Simulation summary

Task: estimate the PBEsol on HSE06 geometries result for the (Y_Ge–F_O) defect complex in alpha-quartz GeO2 (charge +1, spin 1/2, about C1 symmetry, nucleus: Ge with 4 O at 1.73 to 1.74 Å, 4.41 Å from the atom with the most spin).
Answer: CQ(⁷³Ge) 6.01 MHz and integrated spin magnetization in the atom's Voronoi volume 0.000 electrons

Q: What does HSE06 give for Ge on Al's site next to interstitial N in wurtzite AlN (P63mc) (charge -1, spin 1/2, about Cs symmetry, nucleus: Ge with 4 N at 1.79 to 2.03 Å, part of the defect and with the most spin) (remark: this charge is never the stable one)?
A: The CQ(⁷³Ge) is 78.7 MHz, the ηQ is 0.15, the integrated spin magnetization in the atom's Voronoi volume is 0.317 electrons, the s contribution to the site's PAW-sphere spin magnetisation is 0.110 electrons, the local p-channel spin population (PAW-sphere projection) is 0.090 electrons and the d-orbital spin population in the atom's PAW sphere is 0.019 electrons.